Simulation summary

1. solid Cd(C6H12N2)(Me)2 (C6H12N2 has SMILES C1CN2CCN1CC2), molecular crystal, space group Pnma, 4 formula units per primitive cell: rev-vdW-DF2 mass per unit volume 1.685 g/cm3, smallest of the lattice parameters a, b and c 6.651 angstrom, median(a, b, c) 12.244 angstrom, max(a, b, c) 12.325 angstrom
2. elementary step CH2CHC* + * → CHCHC* + H* on Pt(111): rev-vdW-DF2 TS C···H distance (bond cleavage) 1.54 angstrom, abs(ν_imag) at the TS, rigid slab 826 1/cm, net adsorbate charge at the transition state from Bader analysis -0.14 e, zero-point energy correction to the forward activation energy -0.14 eV
3. V_O near the a-HfO2/a-InGaZnO4 interface, 5.6 Å into the amorphous HfO2 from interface 2, total charge +2, reaction: H in the O vacancy + H on a nearby anion → the vacancy + H2: r²SCAN (remark: one path at one site in one model; the H2 is bound to the site; only one step of a longer route, starting from an intermediate; not checked against measurements) activation energy of the forward reaction 0.15 eV
4. am-InGaZnO4, O atom (bonded to 2 In and 2 Ga; 3.30 Å from the defect) at an O vacancy with one H 2.3 Å away (charge +1; as H on metal; the missing O was bonded to 1 In, 1 Ga and 2 Zn; the metals nearest to the vacant site are Ga at 2.0 Å, Zn at 2.2 Å, Zn at 2.4 Å, In at 3.0 Å and Ga at 3.1 Å): r²SCAN (remark: such values missed their lab check; a learned potential made the glass; the sign means little, as η is near 1) oxygen-17 quadrupolar coupling C_Q 3.13 MHz, η (EFG) 0.94